hexagonal gallium nitride, Li_Ga–P_N pair, charge -1, spin 1/2, about C3v symmetry, nucleus: Ga with 4 N at 1.89 to 1.97 Å, 3.62 Å from the atom with the most spin, mean of 6 alike / PBEsol on HSE06 geometries / ⁶⁹Ga quadrupole coupling constant -18.9 MHz / spin-up minus spin-down electron count in the atom's Voronoi cell -0.001 electrons
β-Ga2O3 (C2/m), Cl on O's site next to Mg on Ga's site, charge +1, spin 1/2, on the O site with 3 Ga at a mean 1.91 Å and the Ga site with 6 O at a mean 2.00 Å, about C1 symmetry, nucleus: Ga with 6 O at 1.93 to 2.09 Å, 2.09 Å from the atom with the most spin / PBEsol on HSE06 geometries / ⁶⁹Ga quadrupole coupling constant 11.9 MHz / spin-up minus spin-down electron count in the atom's Voronoi cell -0.005 electrons